DFT results

Compound; Space group; Theory; Result
NiYSb; No. 186; HSE06; computed band gap 0.00 eV
Zr6P2S; C2/m; r²SCAN; mean atomic volume 19.4 Å^3/atom
CdRh2La2; No. 127; r²SCAN; "R(450 nm) 56 %; R(550 nm) 56 %; R(633 nm) 58 %; R(650 nm) 59 %"
NiMg2O4; No. 74; r2SCAN+U; computed band gap 0.76 eV
Nb2Ta2BaO6; No. 123; r²SCAN; "reflectance dip wavelength 420 nm; R at the reflectance dip 32 %"
AlZnIrLa; No. 160; r²SCAN; Fermi-level density of states 0.48 per eV per atom
Li2Fe3P4O14; No. 14; HSE06; magnitude of the largest Fe magnetic moment within atomic spheres 3.48 Bohr magnetons
SnAgSeF; No. 129; HSE06; computed band gap 1.64 eV
YOBr; R-3m; r2SCAN+rVV10; ΔE_f -3.25 eV/atom
CdZn4Se5; P3m1; r²SCAN; basal-plane hole effective mass 0.79 mₑ
Sn4GaSb5; No. 160; r2SCAN + spin-orbit coupling; "spin-splitting energy ΔE (VB) 62 meV; conduction band spin-splitting energy 0.00 meV; conduction-band spin-splitting coefficient α 0.17 eV Å"
PaRb2OCl5; No. 107; r2SCAN+rVV10; "E_hull 47 meV per atom; cohesive energy of the solid 4.49 eV/atom; density 3.78 g/cm^3; formation enthalpy with spin-orbit coupling -2.505 eV/atom"